First-principles data

GaInP2 (P3m1), -0.8% axial strain in the [0001] direction by LDA → lattice constant a 3.961 Å, lattice constant c 12.99 Å, density 4.636 g/cm³, mean distance to the nearest neighbour 2.395 Å, shortest distance from P to its first shell of neighbours 2.330 Å, longest distance from P to its first shell of neighbours 2.515 Å
GaIn2Se3, freestanding sheet, uniaxially strained by +0.5% along a shortest lattice vector by PBEsol → lattice constant a 3.928 Å, lattice constant b 20.33 Å, mean distance to the nearest neighbour 2.552 Å, height between the outermost atoms 5.512 Å, shortest distance from Ga to its first shell of neighbours 2.457 Å, longest distance from Ga to its first shell of neighbours 2.496 Å